Task: estimate the DD-PBE0 on HSE06 geometries result for Na(Mg)-Na(Mg) in B1 magnesium oxide (charge -1, spin 1/2, about C2v symmetry, nucleus: Mg with 6 O at 2.07 to 2.19 Å, 2.19 Å from the atom with the most spin, mean of 2 alike) (remark: HSE06, which gave the structure, may spread the hole too far; the isotropic part lacks core polarization).
Answer: isotropic HFCC of magnesium-25 1.69 MHz and ²⁵Mg axial hyperfine parameter b (A∥ = a + 2b) -0.25 MHz

Task: estimate the r²SCAN on HSE06 geometries result for Mg(Al)-Ga(Al) in α-alumina (space group R-3c, no. 167) (charge +1, spin 1, about C1 symmetry, nucleus: Mg with 6 O at 1.94 to 2.34 Å, part of the defect, 2.34 Å from the atom with the most spin) (remark: the isotropic part lacks core polarization).
Answer: isotropic HFCC of magnesium-25 1.03 MHz and ²⁵Mg axial hyperfine parameter b (A∥ = a + 2b) -0.26 MHz

Task: estimate the r²SCAN on HSE06 geometries result for Mg on C's site next to O on C's site in C (space group Fd-3m) (charge +2, spin 1, about C3v symmetry, nucleus: Mg with 1 O at 1.77 Å and 11 C at 1.87 to 2.57 Å, part of the defect, 1.87 Å from the atom with the most spin) (remark: the isotropic part lacks core polarization).
Answer: isotropic HFCC of magnesium-25 10.5 MHz and ²⁵Mg axial hyperfine parameter b (A∥ = a + 2b) 3.14 MHz